At the PET-OMAD-S (machine-learned potential) level, Al2B2N3Sb (space group Amm2) (at 6 GPa) shows a volume of 13 Å³/atom.